Computed values

PBE gives the (100) surface plane of tetragonal La₃Ni₂B₂N₃ (#139) (5.6 Å film) (remark: doubtful: it includes the strain energy of another functional's geometry) a surface energy of 1.52 J/m2. PBEsol predicts that the (010) surface of FeB4 (Pnnm) (10.5 Å film) has a surface energy of 3.82 J/m2.